First-principles data

## trigonal Cu2InAlO4 (P-3m1)
DFT-LDA results
remark: doubtful
mh* (harmonic average over directions): 3.360 m_e

## trigonal ordered K0.5Na0.5Br (P-3m1), using the KAgBr2 cell parameters
r2SCAN meta-GGA results
mh* (harmonic average over directions): 1.151 m_e

## tetragonal ordered Ga0.5Al0.5P (P-4m2), biaxially strained by +1% in the (001) plane, cell otherwise fixed
DFT (PBE) results
mh* (harmonic average over directions): 0.271 m_e
energy relative to the unstrained structure: 2.114 meV/atom
average in-plane stress (tensile positive): 1.729 GPa

## ThTi2O6 (C2/m), +3% uniaxial strain along [001], other dimensions held
LAK results
mh* (harmonic average over directions): 1.471 m_e

## AgCoAsCl (R3m)
DFT (PBE) results
mh* (harmonic average over directions): 4.283 m_e

## Ta2O5 (Cm), +4.5% uniaxial strain along [001], other dimensions held
DFT (PBEsol) results
mh* (harmonic average over directions): 2.471 m_e

## InGaAlP3 (Cm)
DFT (PBEsol) results
mh* (harmonic average over directions): 0.243 m_e

## tetragonal BaAl2ZrO6 (I-42m)
r2SCAN meta-GGA results
mh* (harmonic average over directions): 1.015 m_e